DFT results

Q: What does DFT (PBEsol) give for NbVRe₂ (Fm3̄m, #225)?
A: The lowest ω_opt(Γ) (< 0 if imaginary) is 174.6 cm-1 and the electron mean free path at room temperature is 16.48 nm.

Task: estimate the LAK result for TaW₃Mo₄ (Pmmm, #47) (biaxial ε_∥ = -0.75%, (100) plane).
Answer: density of states within about 0.2 eV of the Fermi energy 0.449 states/eV per atom